HfZr3Se6Te2 (space group #156)
functional: rev-vdW-DF2
density of states within about 0.4 eV of the Fermi energy: 0.245 states/eV per atom

Sc4BiSe3 (space group #69)
functional: MS-PBEl
density of states within about 0.4 eV of the Fermi energy: 0.560 states/eV per atom

Hf4TiSe8Te2 (space group #156)
functional: HSE06 hybrid DFT
density of states within about 0.4 eV of the Fermi energy: 0.160 states/eV per atom

La2AsTe (space group #67)
functional: DFT (PBEsol)
density of states within about 0.4 eV of the Fermi energy: 0.453 states/eV per atom
modulus of rigidity (Hill average): 34.71 GPa
Young's modulus (Voigt–Reuss–Hill average): 88.64 GPa
polycrystalline Poisson's ratio ν (Hill average): 0.277
longitudinal sound velocity vl (polycrystalline): 4.154 km s⁻¹
transverse acoustic velocity vT in polycrystalline form: 2.307 km s⁻¹

HfZr3P4 (space group P-6m2)
functional: optB88-vdW
density of states within about 0.4 eV of the Fermi energy: 0.316 states/eV per atom

Ru2Co3Si10 (space group R-3m), at 10 GPa
functional: r2SCAN meta-GGA
density of states within about 0.4 eV of the Fermi energy: 0.345 states/eV per atom

CuAu-I-type PtMn, +2.25% [100] uniaxial strain, lateral dimensions fixed
functional: HISS
remark: doubtful: the run may have ended in a false, metastable or unconverged electronic or spin state
density of states within about 0.4 eV of the Fermi energy: 0.219 states/eV per atom
maximum atom-resolved spin moment: 4.530 μB
observed: unstrained PtMn (P4/mmm): ordered moment 4.3 μB (for Mn, neutron diffraction)

MnOs6Al5 (space group #65), using the MnFe6Al5 cell parameters
functional: SCAN+rVV10
density of states within about 0.4 eV of the Fermi energy: 0.432 states/eV per atom
degree of spin polarisation around EF: 1.15 %
maximum atom-resolved spin moment: 2.123 μB

Ru6In5Sn (space group #65), under biaxial strain of -2% in the (001) plane
functional: r2SCAN meta-GGA
density of states within about 0.4 eV of the Fermi energy: 0.876 states/eV per atom
strain energy per atom: 11.13 meV per atom
direction-averaged in-plane stress σip (positive for tension): -5.443 GPa

SrMg2InGe (space group #107)
functional: DFT (PBEsol)
remark: doubtful: the average over energy may be far from the value at the Fermi level itself, and can even change the other way
density of states within about 0.4 eV of the Fermi energy: 0.337 states/eV per atom

C12H12Br2Cl2AuN2 (space group #2), uniaxial strain ε = +1.2% along [100]
functional: HSE06+D3(BJ)
density of states within about 0.4 eV of the Fermi energy: 0.091 states/eV per atom

Ba2Os3O8 (space group C2/m)
functional: r2SCAN meta-GGA
density of states within about 0.4 eV of the Fermi energy: 0.551 states/eV per atom